compound	symmetry	system	functional	result	measured
Y2Sc2Hg2O	I4/mmm	-	DFT-HSE06	phonon mean-free-path at a normalised accumulated thermal conductivity of 0.5 at 300 K (Peierls–Boltzmann equation, HSE06) 49.1 nm; 4ph share of the total scattering rate of heat-carrying phonons at 300 K (HSE06 phonon BTE) 6.1 %	-
CaHgSn	#186	(20-23) surface plane	DFT-r2SCAN	surface formation energy 0.8 J/m²	-
CaNiIn4	Cmcm	(100) surface, no spin	DFT-r2SCAN	electron work function 4.0 eV	-
aluminum selenide	#9	-	DFT-HSE06	E_form -1.0 eV/atom	formation enthalpy -566.9 kJ/mol (monoclinic, 298.15 K)
theta-alumina	-	-	DFT-HSE06	calculated smallest direct gap 6.92 eV	Al2O3 (hR10, R-3c): band gap 8.7 eV (ceramic, >99% purity)
NaLi2Bi	#225	-	r2SCAN+rVV10	V/N 21 Å³ per atom	-
Zr3Al2N	#213	-	DFT-r2SCAN	D_calc 5.64 g/cc; decomposition energy (negative if stable) 55 meV atom⁻¹; E_coh per atom 5.81 eV/atom; D(EF) 0.45 per eV per atom	-
CaBi2O6	#162	-	r2SCAN+rVV10	magnetic moment per atom 0.0 Bohr magnetons per atom	-
M-yttrium tantalate	-	-	DFT-r2SCAN	LTC in the direction of easiest heat flow at 300 K from the phonon Boltzmann equation at the r2SCAN level 6.46 W m-1 K-1	-
MoPt2Si3	#26	-	DFT-PBEsol	resistivity of a square wire of width 8 nm at 300 K 29.6 μΩ·cm	-
silver(III) oxide	#43	-	DFT-r2SCAN	r2SCAN λep at 0.1 e⁻/atom doping 0.41; r2SCAN logarithmically averaged phonon energy ħω_log with 0.1 added electrons per atom 27.4 meV; superconducting critical temperature Tc at an electron doping of 0.1 per atom (anisotropic theory, r2SCAN) 1.4 K; r2SCAN superconducting transition temperature at a doping of 0.1 electrons per atom 1.2 K	-
FeV(PO4)2F2	#2	-	r2SCAN+U	magnetic moment per atom 0.0 Bohr magnetons per atom	-